When the (001) face of MoGeSb in P4/nmm is calculated with the study of adsorption in BEEF-vdW (on RPBE's structures), the BEEF-vdW ensemble spread of the H* binding energy is 0.06 eV, the BEEF-vdW uncertainty in the adsorption energy of CH3 is 0.13 eV and the BEEF-vdW ensemble uncertainty in the adsorption energy difference between H and CH3 is 0.09 eV.
We ran the study of adsorption in BEEF-vdW (on RPBE's structures) on the (11-2) face of Pd7Te3 in C2/m and found that its BEEF-vdW ensemble spread of the H* binding energy is 0.12 eV, its BEEF-vdW ensemble spread of the O* binding energy is 0.27 eV and its BEEF-vdW ensemble uncertainty in the adsorption energy difference between H and O is 0.21 eV.
When the (100) surface of Ni7RhAs7Se8S in P1 is calculated with the study of adsorption in BEEF-vdW (on RPBE's structures), the BEEF-vdW ensemble spread of the H* binding energy is 0.13 eV, the BEEF-vdW ensemble spread of the S* binding energy is 0.11 eV and the BEEF-vdW ensemble uncertainty in the adsorption energy difference between H and S is 0.14 eV.
When the (01-18) face of TiZr3C2N2 in R-3m (slab: large) is calculated with the study of adsorption in BEEF-vdW (on RPBE's structures), the BEEF-vdW ensemble spread of the H* binding energy is 0.09 eV, the BEEF-vdW ensemble spread of the N* binding energy is 0.16 eV and the BEEF-vdW ensemble uncertainty in the adsorption energy difference between H and N is 0.11 eV.
When the (100) face of AlNi6V3 in P21/m is calculated with the study of adsorption in BEEF-vdW (on RPBE's structures), the BEEF-vdW ensemble spread of the H* binding energy is 0.08 eV, the BEEF-vdW ensemble spread of the N* binding energy is 0.30 eV and the BEEF-vdW ensemble uncertainty in the adsorption energy difference between H and N is 0.30 eV.
We ran the study of adsorption in BEEF-vdW (on RPBE's structures) on the (110) surface of MgPd2Ga in Fm-3m and found that its BEEF-vdW ensemble spread of the H* binding energy is 0.09 eV, its BEEF-vdW uncertainty in the adsorption energy of CO is 0.18 eV and its BEEF-vdW ensemble uncertainty in the adsorption energy difference between H and CO is 0.12 eV.
When the (0001) face of Sn3Mo4Zr8CaB20 in P-3m1 is calculated with the study of adsorption in BEEF-vdW (on RPBE's structures), the BEEF-vdW ensemble spread of the H* binding energy is 0.07 eV, the BEEF-vdW uncertainty in the adsorption energy of CO is 0.16 eV and the BEEF-vdW ensemble uncertainty in the adsorption energy difference between H and CO is 0.14 eV.
When the (0001) face of Au11PtTa3Ti17C16 in P-3m1 (slab: large) is calculated with the study of adsorption in BEEF-vdW (on RPBE's structures), the BEEF-vdW ensemble spread of the H* binding energy is 0.12 eV, the BEEF-vdW uncertainty in the adsorption energy of OH is 0.18 eV and the BEEF-vdW ensemble uncertainty in the adsorption energy difference between H and OH is 0.20 eV.
We ran the study of adsorption in BEEF-vdW (on RPBE's structures) on the (0001) face of Ti2CS MAX phase (slab: large) and found that its BEEF-vdW ensemble spread of the H* binding energy is 0.15 eV.
When the (100) face of antiperovskite ZnNi3N (slab: large) is calculated with the study of adsorption in BEEF-vdW (on RPBE's structures), the BEEF-vdW ensemble spread of the H* binding energy is 0.23 eV.
We ran the study of adsorption in BEEF-vdW (on RPBE's structures) on the (100) face of TaTi7C8 in Fm-3m and found that its BEEF-vdW ensemble spread of the H* binding energy is 0.11 eV, its BEEF-vdW uncertainty in the adsorption energy of OH is 0.31 eV and its BEEF-vdW ensemble uncertainty in the adsorption energy difference between H and OH is 0.37 eV.
When the (0001) face of Ni3Ti-type Pd3Hf is calculated with the study of adsorption in BEEF-vdW (on RPBE's structures), the BEEF-vdW ensemble spread of the H* binding energy is 0.12 eV, the BEEF-vdW uncertainty in the adsorption energy of CO is 0.12 eV and the BEEF-vdW ensemble uncertainty in the adsorption energy difference between H and CO is 0.12 eV.
When the (131) surface of Hf6C5H in C2/m is calculated with the study of adsorption in BEEF-vdW (on RPBE's structures), the BEEF-vdW ensemble spread of the H* binding energy is 0.14 eV, the BEEF-vdW ensemble spread of the S* binding energy is 0.27 eV and the BEEF-vdW ensemble uncertainty in the adsorption energy difference between H and S is 0.17 eV.
When the (001) face of HfSiAs in I4/mmm is calculated with the study of adsorption in BEEF-vdW (on RPBE's structures), the BEEF-vdW ensemble spread of the H* binding energy is 0.06 eV.
We ran the study of adsorption in BEEF-vdW (on RPBE's structures) on the (230) face of Ti3Ge2Si in Pnma (slab: large) and found that its BEEF-vdW ensemble spread of the H* binding energy is 0.07 eV, its BEEF-vdW ensemble spread of the N* binding energy is 0.24 eV and its BEEF-vdW ensemble uncertainty in the adsorption energy difference between H and N is 0.22 eV.
When the (100) surface of Co2Ge3Te in P21/c (slab: large) is calculated with the study of adsorption in BEEF-vdW (on RPBE's structures), the BEEF-vdW ensemble spread of the H* binding energy is 0.11 eV, the BEEF-vdW ensemble spread of the S* binding energy is 0.14 eV and the BEEF-vdW ensemble uncertainty in the adsorption energy difference between H and S is 0.15 eV.